First-principles data

PBEsol+D3(BJ) predicts that the (010) surface of Ag3In2BiO6 (C2/m) (15.3 Å film) has an electron affinity χ of 3.4 eV.
PBE predicts that the (10-10) surface of wurtzite InAs (P63mc) (15.1 Å film) has an electron affinity χ of 4.5 eV. Experiment gives InAs (cubic, F-43m) an electron affinity of 4.9 eV.
HSE06@PBE predicts that a sheet of ZnCd3Se4 (I-42m) (3 layers) has an electron affinity χ of 4.4 eV.
PBEsol gives phosphorus at the arsenic position in a sheet of WAsBr (under +2% of biaxial strain in its plane, 1 in 12) (remark: doubtful) an electron affinity χ of 5.1 eV.
HSE06@PBE gives the (001) surface of α-PbO2-type SnO2 (Pbcn) (5.3 Å film) an electron affinity χ of 6.5 eV. Experimentally, SnO2 (phase not stated) has an electron affinity of 4.3 eV (conduction band minimum relative to vacuum).
PBE+D3(BJ) gives a sheet of Janus PtSSe (P3m1) (2 layers) (remark: doubtful) an electron affinity χ of 4.2 eV.
PBE gives the (001) surface of YGaO3 (C2/m) (12.0 Å film) an electron affinity χ of 4.6 eV.
HSE06@PBE gives the K4ZnP2 (11-20) surface (R-3m) (11.3 Å film) an electron affinity χ of 2.0 eV.
RPBE+D3 predicts that a (111) slab of cubic diamond (C) (10.3 Å film, hydrogen-capped) has an electron affinity χ of 0.9 eV.
HSE06 gives the ordered Hg0.5Zn0.5Te (11-20) surface (R3m) (4.4 Å film) an electron affinity χ of 3.2 eV.
PBE predicts that the (11-20) surface of MgGeN2 (P3m1) (4.9 Å film) has an electron affinity χ of 4.4 eV.
MS2 predicts that the Ga3P2As (11-20) surface (P3m1) (7.7 Å film) has an electron affinity χ of 4.2 eV.
r2SCAN+rVV10 gives an ultrathin sheet of GeBi2Te4 (R-3m) (2 layers) an electron affinity χ of 4.2 eV.
revPBE+D3 predicts that the (10-10) surface of wurtzite GaP (P63mc) (13.4 Å film) has an electron affinity χ of 3.6 eV. As measured, GaP (cubic, F-43m) has an electron affinity of 3.8 eV.
PBE+D3(BJ) predicts that the InGaAlP3 (010) surface (Imm2) (7.9 Å film) has an electron affinity χ of 4.2 eV.
PBE gives the (110) surface of zinc-blende CdS (F-43m) (6.2 Å film) an electron affinity χ of 4.1 eV. As measured, CdS (P63mc) has an electron affinity of 4.5 eV.